Calculated properties

Calculations on Co4Cu (I4/m) (on the lattice of Ir4Cu) with GGA-PBEsol yield a magnetic moment of 1.4 μB per atom. With TM, we obtain for HfHgNi4 (No. 216) a formation energy of -0.4 eV per atom. Calculations on C2GePb (No. 156) (under 4 GPa pressure) with r2SCAN+rVV10 yield a lattice constant a of 3.252 Å, a lattice constant c of 25.59 Å, a density of 8.611 g/cm³, a mean distance to the nearest neighbour of 1.989 Å, a shortest distance from C to its first shell of neighbours of 1.520 Å and a longest distance from C to its first shell of neighbours of 2.284 Å. Calculations on Ca4Cu2OS5 (No. 12) with HSE (remark: doubtful: it includes the strain energy of another functional's geometry) yield a formation energy of -1.6 eV per atom. Calculations on Cr7Si (No. 139) with MACE-MPA-0 (machine-learned potential) yield a formation energy of -0.1 eV per atom. With WC, we obtain for B4Mn (No. 71) (parallel spins) a density of states within about 0.4 eV of the Fermi level of 0.176 states/eV per atom, a spin polarisation near the Fermi level of -5.41 % and a largest spin moment on one atom of 0.551 μB. With PET-OMat-S (machine-learned potential), we obtain for RhC6N6H3 (No. 162) (+2.4% biaxial strain parallel to (0001)) an energy relative to the unstrained cell of 0.988 meV/atom and a mean in-plane stress, positive in tension of 0.470 GPa. With r²SCAN, we obtain for NiNbO3 (R-3c) a density of states within about 0.2 eV of the Fermi level of 0.805 states/eV per atom, a spin polarisation near the Fermi level of -99.62 % and a largest spin moment on one atom of 1.180 μB.